DFT results

Crystal & System & Method & Remark & Result \\
\hline
unsupported 5-cation-layer (111) slab cleaved from ferroelectric o-HfO$_2$ (Pca21) & bulk P along [001], H$_2$O surface density of 1 per 45 Å² on each of the two faces & r2SCAN+rVV10 & not checked against measurements & average cation Bader charge in cation layer 1 (counted from the positive polar surface) 2.65 e; average cation Bader charge in cation layer 2 (counted from the positive polar surface) 2.66 e; average cation Bader charge in cation layer 3 (counted from the positive polar surface) 2.66 e; average cation Bader charge in cation layer 4 (counted from the positive polar surface) 2.66 e; average cation Bader charge in cation layer 5 (counted from the positive polar surface) 2.65 e \\
amorphous InGaZnO$_4$ quenched at 3 K/ps & O atom (bonded to 1 In, 2 Ga and 1 Zn; 2.54 Å from the defect) at an O vacancy holding two H (charge 0; as two H on metals; the missing O was bonded to 3 In and 1 Zn; nearest metals Zn at 1.9 Å, In at 2.2 Å, In at 2.2 Å, In at 2.3 Å and Ga at 3.1 Å) & DFT (r2SCAN) & such values missed their lab check; a learned potential made the glass & electric quadrupole coupling constant C_Q of the O-17 nucleus 2.97 MHz; η (EFG) 0.27 \\
one manganese atom on an unsupported 1H-phase NbS$_2$ monolayer with one sulfur vacancy on the upper side & where the adatom comes to rest after approaching the upper face & rev-vdW-DF2 & - & Bader charge on the Mn atom 0.56 e; Hirshfeld moment on Mn 4.01 μ_B; total spin magnetic moment 4.17 μ_B; shortest Mn-S distance 2.32 Å; shortest Mn-Nb distance 2.77 Å \\
non-crystalline In-Zn oxide of metal composition In:Zn = 2:1 & In atom (neighbours O at 2.12, 2.14, 2.15, 2.32, 2.40 and 2.45 Å; nearest metal Zn at 2.94 Å; 4.39 Å from the defect) at an O vacancy (charge +1; the missing O was bonded to 3 In; nearest metals In at 2.0 Å, In at 2.1 Å, In at 2.9 Å, In at 3.2 Å and In at 3.7 Å) & HSE06 on r2SCAN geometries & a learned potential made the glass; it may ionize in a larger cell; this form is never the stable one in HSE06 & N$_s$↑ − N$_s$↓ in the atom's PAW sphere 0.005 electrons; spin-up minus spin-down p occupancy of the atom's PAW sphere 0.001 electrons; atomic d spin population ρ$_d$ within the PAW radius 0.000 electrons \\